DFT results

Compound & Space group & System & Functional & Remark & net magnetic moment μ [μB/atom] & lab value \\
\hline
ZnMn3F8 & P2/m, monoclinic & - & PBE+U & - & 1.25 & - \\
rutile VO2 & P42/mnm & (100) surface, 6.8 Å film & DFT-PBEsol & - & 0.33 & - \\
AgCo (11-20) surface & P-6m2, hexagonal & 5.4 Å thick layer & RPBE & - & 0.88 & - \\
CoRuSi2 & P2_1, monoclinic & - & DFT (LDA) & - & 0.00 & - \\
fcc cobalt metal & - & - & rev-vdW-DF2 & - & 1.59 & saturation moment per atom = 1.7 μB (fcc, approximate value) \\
tetragonal diiron arsenide (1 0 0) surface & - & 9.2 Å thick layer & DFT (LDA) & - & 1.38 & - \\
NiMnSeTe & P3m1, trigonal & - & DFT-r2SCAN & doubtful & 0.75 & - \\
Cr2BaAs2 & I4/mmm, tetragonal & - & DFT-PBEsol & not the ground state & 0.87 & - \\